DFT results

| formula | case | functional | remark | (+2/+1) charge transition level above the VBM of monolayer WS<sub>2</sub> [eV] | (+1/0) charge transition level above the VBM of monolayer WS<sub>2</sub> [eV] |
|---|---|---|---|---|---|
| S vacancy with 2 H atoms added near the interface between amorphous HfO<sub>2</sub> and monolayer WS<sub>2</sub> | 1.5 Å from interface 1 in monolayer WS<sub>2</sub> | HSE06+D3(BJ) | one site in one model; the passivant doesn't stay bonded at the defect; its depth differs with its charge; this method missed its lab check | 1.31 | 1.55 |